crystal, space group, case, functional, volume [Å³ per atom]
ordered Si0.5Ge0.25Sn0.25, P3m1, pressurized to 0.5 GPa, GFN1-xTB (tight binding), 24.4